ωB97M-V without VV10//ωB97X-D3(BJ) run on gaseous GeMe, name: methylgermanium (remark: not checked against measurements) finished: mean static electronic polarizability ⟨α⟩ = 8.02 Å3
ωB97M-V without VV10//ωB97X-D3(BJ) run on gaseous IrF(NH2), name: amidofluoroiridium (remark: not checked against measurements; a ground state's spin is unsure) finished: mean static electronic polarizability ⟨α⟩ = 7.48 Å3
ωB97M-V without VV10//ωB97X-D3(BJ) run on gaseous Hf(EtCp), name: (ethylcyclopentadienyl)hafnium (remark: not checked against measurements) finished: mean static electronic polarizability ⟨α⟩ = 24.6 Å3
ωB97M-V without VV10//ωB97X-D3(BJ) run on gaseous B(CF3)2, name: bis(trifluoromethyl)boron (remark: not checked against measurements) finished: mean static electronic polarizability ⟨α⟩ = 6.88 Å3
ωB97M-V without VV10//ωB97X-D3(BJ) run on gaseous LaCl3(C2H4), name: trichloro(ethylene)lanthanum (remark: not checked against measurements) finished: mean static electronic polarizability ⟨α⟩ = 16.7 Å3
ωB97M-V without VV10//ωB97X-D3(BJ) run on gaseous GaCl, name: gallium monochloride (remark: not checked against measurements) finished: mean static electronic polarizability ⟨α⟩ = 7.16 Å3
ωB97M-V without VV10//ωB97X-D3(BJ) run on gaseous Ta(NtBu)(NMe2), name: (tert-butylimido)(dimethylamido)tantalum (remark: not checked against measurements) finished: mean static electronic polarizability ⟨α⟩ = 25.3 Å3
ωB97M-V without VV10//ωB97X-D3(BJ) run on gaseous SiMe(NC4H8), name: methyl(pyrrolidino)silicon (remark: not checked against measurements) finished: mean static electronic polarizability ⟨α⟩ = 15.1 Å3
ωB97M-V without VV10//ωB97X-D3(BJ) run on gaseous SrMe2, name: dimethylstrontium (remark: not checked against measurements) finished: mean static electronic polarizability ⟨α⟩ = 11.0 Å3
ωB97M-V without VV10//ωB97X-D3(BJ) run on gaseous AsCl2(SH), name: dichloro(sulfanyl)arsine (remark: not checked against measurements) finished: mean static electronic polarizability ⟨α⟩ = 12.3 Å3
ωB97M-V without VV10//ωB97X-D3(BJ) run on gaseous Ni(OH), name: hydroxonickel (remark: not checked against measurements) finished: mean static electronic polarizability ⟨α⟩ = 5.68 Å3
ωB97M-V without VV10//ωB97X-D3(BJ) run on gaseous OsF6, name: osmium hexafluoride (remark: not checked against measurements) finished: mean static electronic polarizability ⟨α⟩ = 7.50 Å3
ωB97M-V without VV10//ωB97X-D3(BJ) run on gaseous GeMe3(SiCl3), name: trimethyl(trichlorosilyl)germane (remark: not checked against measurements) finished: mean static electronic polarizability ⟨α⟩ = 20.3 Å3
ωB97M-V without VV10//ωB97X-D3(BJ) run on gaseous BH(PH3), name: hydrido(phosphine)boron (remark: not checked against measurements) finished: mean static electronic polarizability ⟨α⟩ = 7.77 Å3
ωB97M-V without VV10//ωB97X-D3(BJ) run on gaseous B(CF3)Cl2, name: dichloro(trifluoromethyl)borane (remark: not checked against measurements) finished: mean static electronic polarizability ⟨α⟩ = 8.39 Å3
ωB97M-V without VV10//ωB97X-D3(BJ) run on gaseous SbCl5, name: antimony pentachloride (remark: not checked against measurements) finished: mean static electronic polarizability ⟨α⟩ = 16.5 Å3